{"compound": "CrIrGa2", "space_group": "Fm-3m, No. 225", "system": "(110) surface plane, 4.3 Å slab", "method": "hybrid DFT (HSE06)", "E_vac − EF [eV]": 4.71}